Crystal, Space group, Method, Result
cubic DyAuPd4, F-43m, rev-vdW-DF2+U+SOC, magnetic moment 0.83 μB per atom
tetragonal LuZrN2, P4/mmm, PET-OMat-S (machine-learned potential), lowest optical phonon at the zone centre (negative if imaginary) 170.1 cm⁻¹